DFT results

gaseous PHEt, name: ethylhydridophosphorus by ωB97X-D3(BJ) -> distance from central P to ligand H 1.422 Å, distance from central P to ligand C 1.846 Å, C-P-H bond angle 96 °
gaseous PH2(NEtMe)⁺, doublet, cation of: (ethylmethylamino)phosphine by ωB97X-D3(BJ) -> distance from central P to ligand H 1.410 Å, interatomic distance d(P-N) 1.668 Å, θ(H–P–H) 104 °, H-P-N bond angle 102 °